Simulation summary

Compound, System, Theory, Remark, Result
reaction H2* → 2 H* on Al-terminated RuAl(100) precovered with 14.9 F per nm², 1.07 nm² cell, harmonic transition-state theory on optB88-vdW//rev-vdW-DF2, the same calculation in rev-vdW-DF2 missed its lab check on clean surfaces' barriers; the surface itself rearranges, "decadic logarithm of the forward rate coefficient in s⁻¹ at 200 °C -7.3; decadic logarithm of the forward rate coefficient in s⁻¹ at 300 °C -4.4; decadic logarithm of the forward rate coefficient in s⁻¹ at 400 °C -2.3; log₁₀(k_−1/s⁻¹), reverse step, per site with θ = 1 for each reacting adsorbate, T = 300 °C -7.1; decadic logarithm of the reactive sticking coefficient at 300 °C in the absence of blocking by the layer -16.1"
reaction MoO(acac)2* → MoO(acac)* + acac* on Mo(321), acac: acetylacetonate, harmonic transition-state theory on RPBE//rev-vdW-DF2, -, "decadic logarithm of the forward rate coefficient in s⁻¹ at 200 °C 6.0; decadic logarithm of the forward rate coefficient in s⁻¹ at 300 °C 7.2; decadic logarithm of the forward rate coefficient in s⁻¹ at 400 °C 8.1; log₁₀(k_−1/s⁻¹), reverse step, per site with θ = 1 for each reacting adsorbate, T = 300 °C -7.7"
reaction CH2C* → CH2* + C* on Ni/Si-terminated NiSi(010) (axes b < a < c), -, harmonic transition-state theory on rev-vdW-DF2, this method missed its lab check on barriers, "decadic logarithm of the forward rate coefficient in s⁻¹ at 200 °C -6.0; decadic logarithm of the forward rate coefficient in s⁻¹ at 300 °C -2.6; decadic logarithm of the forward rate coefficient in s⁻¹ at 400 °C -0.3; log₁₀(k_−1/s⁻¹), reverse step, per site with θ = 1 for each reacting adsorbate, T = 300 °C -0.6"
"I atom transfer from adsorbed SiBr₂I to the Si-terminated TaSi₂(101̄2) surface, leaving SiBr₂*", -, harmonic transition-state theory on r2SCAN+rVV10//rev-vdW-DF2, the same calculation in rev-vdW-DF2 missed its lab check on barriers, decadic logarithm of the forward rate coefficient in s⁻¹ at 200 °C 11.7; decadic logarithm of the forward rate coefficient in s⁻¹ at 300 °C 11.9; decadic logarithm of the forward rate coefficient in s⁻¹ at 400 °C 12.0
CF₃C(O)₂CHC(O)CF(O)O* fragmentation step giving CF₃C(O)₂CHCO* + OCFO* on an Cu(111) slab, -, harmonic transition-state theory on r2SCAN+rVV10//rev-vdW-DF2, the same calculation in rev-vdW-DF2 missed its lab check on barriers, "decadic logarithm of the forward rate coefficient in s⁻¹ at 200 °C 5.9; decadic logarithm of the forward rate coefficient in s⁻¹ at 300 °C 7.3; decadic logarithm of the forward rate coefficient in s⁻¹ at 400 °C 8.2; log₁₀(k_−1/s⁻¹), reverse step, per site with θ = 1 for each reacting adsorbate, T = 300 °C -2.1"
reaction Ir(MeCp)(cod)* → Ir(cyclo[C(CH2)CHCHCHCH])(cod)* + H* on Ir(211), "cod: 1,5-cyclooctadiene", harmonic transition-state theory on RPBE//rev-vdW-DF2, -, "decadic logarithm of the forward rate coefficient in s⁻¹ at 200 °C 7.5; decadic logarithm of the forward rate coefficient in s⁻¹ at 300 °C 8.4; decadic logarithm of the forward rate coefficient in s⁻¹ at 400 °C 9.1; log₁₀(k_−1/s⁻¹), reverse step, per site with θ = 1 for each reacting adsorbate, T = 300 °C 1.1; log10 of the reactive sticking coefficient at 300 °C -1.2"
surface reaction Ta(CH₃)₃(NH₃)Cl₂* → Ta(CH₃)₂(NH₃)Cl₂* + CH₃* on the N termination of ε-phase TaN(101̄1), -, harmonic transition-state theory on optB88-vdW//rev-vdW-DF2, "the same calculation in rev-vdW-DF2 missed its lab check on barriers; the barrier may be far too high, as the path may not begin at the reactant's lowest pose", "decadic logarithm of the forward rate coefficient in s⁻¹ at 200 °C 7.0; decadic logarithm of the forward rate coefficient in s⁻¹ at 300 °C 8.2; decadic logarithm of the forward rate coefficient in s⁻¹ at 400 °C 9.0; log₁₀(k_−1/s⁻¹), reverse step, per site with θ = 1 for each reacting adsorbate, T = 300 °C -6.5"
the reaction Ta(CH3)Cl4* + H* → TaCl4* + CH4* on Al-terminated Al3Ta(110), -, harmonic transition-state theory on rev-vdW-DF2, this method missed its lab check on barriers; a lower minimum lies just before the saddle, "log10 k_fwd (s⁻¹ per site, unit coverages) at 200 °C 7.4; log10 k_fwd (s⁻¹ per site, unit coverages) at 300 °C 8.3; log10 k_fwd (s⁻¹ per site, unit coverages) at 400 °C 8.9"
dissociation of adsorbed C₂H₆ into adsorbed C₂H₅ and adsorbed H on the Ru/Si-terminated (110) surface of CsCl-type RuSi, -, harmonic transition-state theory on optB88-vdW//rev-vdW-DF2, the same calculation in rev-vdW-DF2 missed its lab check on barriers, "decadic logarithm of the forward rate coefficient in s⁻¹ at 200 °C 1.0; decadic logarithm of the forward rate coefficient in s⁻¹ at 300 °C 2.8; decadic logarithm of the forward rate coefficient in s⁻¹ at 400 °C 4.1; log₁₀(k_−1/s⁻¹), reverse step, per site with θ = 1 for each reacting adsorbate, T = 300 °C 7.3; log10 of the reactive sticking coefficient at 300 °C -8.9"
the reaction CCCHCHC(C)CC* → CHCHCC* + CCCC* on Ru(10-15), -, harmonic transition-state theory on r2SCAN+rVV10//rev-vdW-DF2, the same calculation in rev-vdW-DF2 missed its lab check on barriers, "decadic logarithm of the forward rate coefficient in s⁻¹ at 200 °C -0.1; decadic logarithm of the forward rate coefficient in s⁻¹ at 300 °C 2.3; decadic logarithm of the forward rate coefficient in s⁻¹ at 400 °C 4.0; log₁₀(k_−1/s⁻¹), reverse step, per site with θ = 1 for each reacting adsorbate, T = 300 °C 2.0"
the reaction Al(C2H5)2* + CoCl2* → Al(C2H5)2Cl* + CoCl* on Al/Co-terminated CoAl(110), -, harmonic transition-state theory on r2SCAN+rVV10//rev-vdW-DF2, "the same calculation in rev-vdW-DF2 missed its lab check on barriers; the energy of spin polarization is rev-vdW-DF2's; the saddle has no imaginary mode on a rigid slab; close to its periodic image, so may depend on the cell's size; may be too high, as its change with spin is borrowed; the saddle is only one stage's, and another may be higher; the barrier may be too low, as DFT didn't follow the whole path; DFT didn't follow the whole path; the slab's lower magnetic state isn't used", "log10 k_fwd (s⁻¹ per site, unit coverages) at 200 °C 3.9; log10 k_fwd (s⁻¹ per site, unit coverages) at 300 °C 5.5; log10 k_fwd (s⁻¹ per site, unit coverages) at 400 °C 6.6"
the reaction BH3* → BH2* + H* on Ni(111), -, harmonic transition-state theory on r2SCAN+rVV10//rev-vdW-DF2, the same calculation in rev-vdW-DF2 missed its lab check on barriers, "decadic logarithm of the forward rate coefficient in s⁻¹ at 200 °C 10.3; decadic logarithm of the forward rate coefficient in s⁻¹ at 300 °C 10.9; decadic logarithm of the forward rate coefficient in s⁻¹ at 400 °C 11.3; log₁₀(k_−1/s⁻¹), reverse step, per site with θ = 1 for each reacting adsorbate, T = 300 °C 10.9; log10 of the reactive sticking coefficient at 300 °C 0.0"
the reaction SiF3N(CH3)2* → SiF2N(CH3)2* + F* on Si-terminated NbSi2(10-12), -, harmonic transition-state theory on RPBE//rev-vdW-DF2, "the saddle has no imaginary mode on a rigid slab; the surface itself rearranges; DFT didn't follow the whole path; the reactant is unbound in this method, so this means little", decadic logarithm of the forward rate coefficient in s⁻¹ at 200 °C 2.2; decadic logarithm of the forward rate coefficient in s⁻¹ at 300 °C 3.8; decadic logarithm of the forward rate coefficient in s⁻¹ at 400 °C 4.9
surface reaction RhCl(PF₃)₂_ads → Rh(PF₃)₂_ads + Cl_ads on Rh(111) with 2.5 × 10¹⁴ cm⁻² of preadsorbed Cl, 1.57 nm² cell, harmonic transition-state theory on optB88-vdW//rev-vdW-DF2, "the same calculation in rev-vdW-DF2 missed its lab check on clean surfaces' barriers; it may split as it lands; may be too fast, as any rise to the separated fragments isn't counted", decadic logarithm of the forward rate coefficient in s⁻¹ at 200 °C 11.6; decadic logarithm of the forward rate coefficient in s⁻¹ at 300 °C 11.8; decadic logarithm of the forward rate coefficient in s⁻¹ at 400 °C 12.0
ALD surface step H₂O* + I* → HI* + OH* on the Al-terminated γ-TiAl(110) slab, -, harmonic transition-state theory on rev-vdW-DF2, this method missed its lab check on barriers; a lower minimum lies just before the saddle, "log10 k_fwd (s⁻¹ per site, unit coverages) at 200 °C 6.9; log10 k_fwd (s⁻¹ per site, unit coverages) at 300 °C 7.6; log10 k_fwd (s⁻¹ per site, unit coverages) at 400 °C 8.2"
dissociation of adsorbed NHN into adsorbed N₂ and H on Mo/N-terminated β-Mo₂N(001), -, harmonic transition-state theory on optB88-vdW//rev-vdW-DF2, the same calculation in rev-vdW-DF2 missed its lab check on barriers, "decadic logarithm of the forward rate coefficient in s⁻¹ at 200 °C 4.8; decadic logarithm of the forward rate coefficient in s⁻¹ at 300 °C 6.3; decadic logarithm of the forward rate coefficient in s⁻¹ at 400 °C 7.4; log₁₀(k_−1/s⁻¹), reverse step, per site with θ = 1 for each reacting adsorbate, T = 300 °C 2.9"
the reaction WO2I2* → WO2I* + I* on W(110), -, harmonic transition-state theory on rev-vdW-DF2, this method missed its lab check on barriers, "decadic logarithm of the forward rate coefficient in s⁻¹ at 200 °C 10.6; decadic logarithm of the forward rate coefficient in s⁻¹ at 300 °C 10.9; decadic logarithm of the forward rate coefficient in s⁻¹ at 400 °C 11.2; log₁₀(k_−1/s⁻¹), reverse step, per site with θ = 1 for each reacting adsorbate, T = 300 °C 10.5; log10 of the reactive sticking coefficient at 300 °C 0.0"
the reaction NH3* + I* → NH2* + HI* on Al/Ir-terminated IrAl(110), -, harmonic transition-state theory on RPBE//rev-vdW-DF2, -, "log10 k_fwd (s⁻¹ per site, unit coverages) at 200 °C -5.9; log10 k_fwd (s⁻¹ per site, unit coverages) at 300 °C -2.9; log10 k_fwd (s⁻¹ per site, unit coverages) at 400 °C -0.7; log₁₀(k_−1/s⁻¹), reverse step, per site with θ = 1 for each reacting adsorbate, T = 300 °C 11.1"
reaction Ti(N(CH3)2)2(NH2)* → Ti(N(CH3)2)2(NH)* + H* on N/Ti-terminated TiN(100), -, harmonic transition-state theory on optB88-vdW//rev-vdW-DF2, the same calculation in rev-vdW-DF2 missed its lab check on barriers, "decadic logarithm of the forward rate coefficient in s⁻¹ at 200 °C 3.9; decadic logarithm of the forward rate coefficient in s⁻¹ at 300 °C 5.5; decadic logarithm of the forward rate coefficient in s⁻¹ at 400 °C 6.6; log₁₀(k_−1/s⁻¹), reverse step, per site with θ = 1 for each reacting adsorbate, T = 300 °C 5.8"
surface decomposition of SiH₂* to SiH* + H* on the Si termination of tetragonal-phase MoSi₂(112), -, harmonic transition-state theory on optB88-vdW//rev-vdW-DF2, "the same calculation in rev-vdW-DF2 missed its lab check on barriers; the surface itself rearranges; no saddle, as the path falls straight to the products", "decadic logarithm of the forward rate coefficient in s⁻¹ at 200 °C 5.6; decadic logarithm of the forward rate coefficient in s⁻¹ at 300 °C 6.8; decadic logarithm of the forward rate coefficient in s⁻¹ at 400 °C 7.7; log₁₀(k_−1/s⁻¹), reverse step, per site with θ = 1 for each reacting adsorbate, T = 300 °C 5.9"
the reaction H2* → 2 H* on Co(0001), -, harmonic transition-state theory on r2SCAN+rVV10//rev-vdW-DF2, "the same calculation in rev-vdW-DF2 missed its lab check on barriers; a stray imaginary mode, so a lower structure may lie near; it probably has a faster way to split; DFT didn't follow the whole path", "decadic logarithm of the forward rate coefficient in s⁻¹ at 200 °C 11.3; decadic logarithm of the forward rate coefficient in s⁻¹ at 300 °C 11.9; decadic logarithm of the forward rate coefficient in s⁻¹ at 400 °C 12.3; log₁₀(k_−1/s⁻¹), reverse step, per site with θ = 1 for each reacting adsorbate, T = 300 °C 4.5; log10 of the reactive sticking coefficient at 300 °C -0.2"
CHNH₂* dissociation to NH₂* + CH* on CoSi₂(111)-Si, -, harmonic transition-state theory on RPBE//rev-vdW-DF2, -, "decadic logarithm of the forward rate coefficient in s⁻¹ at 200 °C 5.3; decadic logarithm of the forward rate coefficient in s⁻¹ at 300 °C 6.7; decadic logarithm of the forward rate coefficient in s⁻¹ at 400 °C 7.7; log₁₀(k_−1/s⁻¹), reverse step, per site with θ = 1 for each reacting adsorbate, T = 300 °C 5.7"
AlCl₄* → AlCl₃* + Cl* on the Al-terminated θ-CuAl₂(001) surface, -, harmonic transition-state theory on RPBE//rev-vdW-DF2, -, "decadic logarithm of the forward rate coefficient in s⁻¹ at 200 °C 11.0; decadic logarithm of the forward rate coefficient in s⁻¹ at 300 °C 11.3; decadic logarithm of the forward rate coefficient in s⁻¹ at 400 °C 11.5; log₁₀(k_−1/s⁻¹), reverse step, per site with θ = 1 for each reacting adsorbate, T = 300 °C 8.6"